Computed values

yttrium-doped zinc blende GaN, 33.3 at.% on the cation sublattice (fully relaxed Ga₃₂Y₁₆N₄₈ supercell, one special quasi-random structure) was studied in HSE06 on r2SCAN+rVV10 geometries (remark: not checked against measurements), where its energy above the wurtzite phase equals 77.1 meV per formula unit. Within HSE06 on r2SCAN+rVV10 geometries, rocksalt-structured ZnO with 4.17% of its cation sites taken by Na and 4.17% by Sc (fully relaxed Zn₄₄Na₂Sc₂O₄₈ supercell, one special quasi-random structure) (remark: the same calculation in r2SCAN+rVV10 missed its lab check) is found to have an energy above the wurtzite phase of 204.0 meV per formula unit. Within r2SCAN+rVV10, rock salt GaN with Ge on 12.5% of the cation sites and compensating vacancies on 4.17% of the cation sites (stress-free, one quasi-random Ga40Ge6N48 cell) (remark: this method missed its lab check) is found to have an energy above the wurtzite phase of 772.2 meV per formula unit. Within HSE06 on r2SCAN+rVV10 geometries, Hf-doped rocksalt Al₀.₆₇Sc₀.₃₃N with Hf on 12.5% of cation sites and charge-compensating cation vacancies on 4.17% (fully relaxed Al₂₄Sc₁₆Hf₆N₄₈ supercell, one special quasi-random structure) (remark: the same calculation in r2SCAN+rVV10 missed its lab check) is found to have an energy above the wurtzite phase of 36.8 meV per formula unit. Within GGA-PBEsol, planar-constrained hexagonal h-AlN doped with Zr on 18.8% of cation sites and charge-balanced by 6.25% cation vacancies (fully relaxed Al₃₆Zr₉N₄₈ supercell, one special quasi-random structure) (remark: not checked against measurements) is found to have an energy above the wurtzite phase of 70.8 meV per formula unit. Be-Hf codoped zincblende AlN with 16.7% and 16.7% of the cations replaced, respectively (fully relaxed Al₃₂Be₈Hf₈N₄₈ supercell, one special quasi-random structure) was studied in r²SCAN (remark: not checked against measurements; sensitive to the k-mesh or electronic state), where its energy above the wurtzite phase equals 59.2 meV per formula unit. Within LDA, zinc blende GaN with Er on 50% of the cation sites (stress-free, one quasi-random Ga24Er24N48 cell) (remark: not checked against measurements) is found to have an energy above the wurtzite phase of 115.8 meV per formula unit. Within r²SCAN, h-BN-like Al₀.₆₇Sc₀.₃₃N with 2.08% Gd substitution on the cation sublattice, layers constrained to be planar (fully relaxed Al₃₁Sc₁₆GdN₄₈ supercell, one special quasi-random structure) (remark: not checked against measurements) is found to have an energy above the wurtzite phase of 93.0 meV per formula unit. h-BN-like AlN with 4.17% Y substitution on the cation sublattice, layers constrained to be planar (fully relaxed Al₄₆Y₂N₄₈ supercell, one special quasi-random structure) was studied in HSE06 on r2SCAN+rVV10 geometries (remark: not checked against measurements), where its energy above the wurtzite phase equals 218.1 meV per formula unit. layered hexagonal (held flat) AlN with Cr on 4.17% of the cation sites (stress-free, one quasi-random Al46Cr2N48 cell) was studied in LDA (remark: not checked against measurements), where its energy above the wurtzite phase equals 144.8 meV per formula unit. Within HSE06 on r2SCAN+rVV10 geometries, Zn-W codoped zincblende AlN with 6.25% and 2.08% of the cations replaced, respectively (fully relaxed Al₄₄Zn₃WN₄₈ supercell, one special quasi-random structure) (remark: not checked against measurements) is found to have an energy above the wurtzite phase of 33.7 meV per formula unit. Within HSE06 on r2SCAN+rVV10 geometries, O-doped layered hexagonal GaN, held flat, with O on 6.25% of anion sites and 2.08% of cation sites vacant for compensation (Ga₄₇N₄₅O₃ supercell, cell shape and volume relaxed to zero stress) (remark: not checked against measurements) is found to have an energy above the wurtzite phase of 452.7 meV per formula unit. zinc blende AlN with Ca on 4.17% of the cation sites and Ta on 2.08% of the cation sites (stress-free, one quasi-random Al45Ca2TaN48 cell) was studied in r²SCAN (remark: not checked against measurements), where its energy above the wurtzite phase equals 68.3 meV per formula unit. zinc blende AlN with La on 8.33% of the cation sites (stress-free, one quasi-random Al44La4N48 cell) was studied in HSE06 on r2SCAN+rVV10 geometries (remark: not checked against measurements), where its energy above the wurtzite phase equals 16.0 meV per formula unit. Within LDA, O-doped zinc-blende Al₀.₈₃Sc₀.₁₇N with 6.25% anion substitution and compensating cation vacancies on 2.08% of cation sites (fully relaxed Al₃₉Sc₈N₄₅O₃ supercell, one special quasi-random structure) (remark: not checked against measurements) is found to have an energy above the wurtzite phase of 70.0 meV per formula unit. NaCl-type Al₀.₈₃Sc₀.₁₇N with Gd substituting 8.33% of the cations (fully relaxed Al₃₆Sc₈Gd₄N₄₈ supercell, one special quasi-random structure) was studied in LDA (remark: the same calculation in r2SCAN+rVV10 missed its lab check), where its energy above the wurtzite phase equals 162.3 meV per formula unit. NaCl-type AlN with Sc substituting 37.5% of the cations (fully relaxed Al₃₀Sc₁₈N₄₈ supercell, one special quasi-random structure) was studied in GGA-PBEsol (remark: the same calculation in r2SCAN+rVV10 missed its lab check), where its energy above the wurtzite phase equals 2.8 meV per formula unit. GaN with dual cation substitution by Zn (16.7%) and Si (16.7%) in the layered-hexagonal (h-BN-type) phase, layers held planar (fully relaxed Ga₃₂Zn₈Si₈N₄₈ supercell, one special quasi-random structure) was studied in HSE06 on r2SCAN+rVV10 geometries (remark: not checked against measurements), where its energy above the wurtzite phase equals 484.3 meV per formula unit. zinc blende AlN with Ca on 25% of the cation sites and Ta on 12.5% of the cation sites (stress-free, one quasi-random Al30Ca12Ta6N48 cell) was studied in r²SCAN (remark: not checked against measurements), where its energy above the wurtzite phase equals 53.0 meV per formula unit. Within r²SCAN, AlN with dual cation substitution by Ca (8.33%) and Ge (8.33%) in the layered-hexagonal (h-BN-type) phase, layers held planar (fully relaxed Al₄₀Ca₄Ge₄N₄₈ supercell, one special quasi-random structure) (remark: not checked against measurements) is found to have an energy above the wurtzite phase of 262.2 meV per formula unit. Within HSE06 on r2SCAN+rVV10 geometries, zinc blende GaN with Gd on 25% of the cation sites (stress-free, one quasi-random Ga36Gd12N48 cell) (remark: not checked against measurements) is found to have an energy above the wurtzite phase of 80.3 meV per formula unit. h-BN-like AlN with 20.8% Sc substitution on the cation sublattice, layers constrained to be planar (fully relaxed Al₃₈Sc₁₀N₄₈ supercell, one special quasi-random structure) was studied in r2SCAN+rVV10 (remark: not checked against measurements), where its energy above the wurtzite phase equals 134.3 meV per formula unit. Within LDA, rocksalt-structured AlN with 12.5% of its cation sites taken by Mg and 12.5% by Zr (fully relaxed Al₃₆Mg₆Zr₆N₄₈ supercell, one special quasi-random structure) (remark: the same calculation in r2SCAN+rVV10 missed its lab check) is found to have an energy above the wurtzite phase of 73.1 meV per formula unit. Within LDA, yttrium-doped zinc blende AlN, 16.7 at.% on the cation sublattice (fully relaxed Al₄₀Y₈N₄₈ supercell, one special quasi-random structure) (remark: not checked against measurements) is found to have an energy above the wurtzite phase of 78.2 meV per formula unit.